## a-SiO2 (4.1 F/nm²), etch step (*O)SiF3 + NF3(g) → *ONF2 + SiF4(g) (NF3 breaking the last Si-O back bond; once the site has reacted with 1 HF), scission of the 1.61 Å bond at the Si with starting bonds Si-F 1.56, 1.57, 1.57 Å and Si-O 1.61 Å, in-plane cell area 1.45 nm²
RPBE//r2SCAN+rVV10 results
remark: not checked against measurements; a better way to the gas may need less; one patch of a glass that a learned potential made; one site of one small amorphous model; the surface is metastable, as it has a lower form
desorption energy of the gaseous product: -0.42 eV